First-principles data

monoclinic Ga2Al2SbAs3 (space group Pm, No. 6) was studied in DFT (PBE), where its average distance between Sb and its 4 nearest neighbours equals 2.618 angstrom and its average distance between As and its 4 nearest neighbours equals 2.510 angstrom.
monoclinic GaAl3PSb2As (space group Pm, No. 6) was studied in DFT (PBE), where its average distance between Sb and its 4 nearest neighbours equals 2.636 angstrom and its average distance between As and its 4 nearest neighbours equals 2.532 angstrom.
monoclinic MnCoBi3Sb (manganese cobalt bismuth antimonide) (space group Pm, No. 6) was studied in DFT (PBE), where its average distance between Sb and its 4 nearest neighbours equals 2.727 angstrom and its average distance between Bi and its 4 nearest neighbours equals 2.822 angstrom.
Within DFT (PBE), Ga5N2PSb2 (space group Cm) is found to have an average distance between Sb and its 4 nearest neighbours of 2.646 angstrom.
monoclinic InGaPSb (space group Cm, No. 8) was studied in DFT (PBEsol), where its average distance between Sb and its 4 nearest neighbours equals 2.719 angstrom.
Within DFT (PBE), Ga2Al2Sb3As (space group Cm) is found to have an average distance between Sb and its 4 nearest neighbours of 2.676 angstrom and an average distance between As and its 4 nearest neighbours of 2.542 angstrom.
monoclinic MnSnSb2O8 (space group C2/m, No. 12) was studied in DFT (PBE), where its average distance between Sb and its 4 nearest neighbours equals 1.932 angstrom.
Within DFT (r2SCAN), orthorhombic GaAl5Sb5As (space group Pmm2, No. 25) is found to have an average distance between Sb and its 4 nearest neighbours of 2.664 angstrom.
orthorhombic In6P4SbAs (space group C222, No. 21) was studied in DFT (r2SCAN), where its average distance between Sb and its 4 nearest neighbours equals 2.764 angstrom.
orthorhombic In4Ga4P2Sb5As (space group Fmm2, No. 42) was studied in DFT (PBE), where its average distance between Sb and its 4 nearest neighbours equals 2.751 angstrom.
Within DFT (r2SCAN), orthorhombic GaAl5Sb2As4 (space group Pmm2, No. 25) is found to have an average distance between Sb and its 4 nearest neighbours of 2.640 angstrom.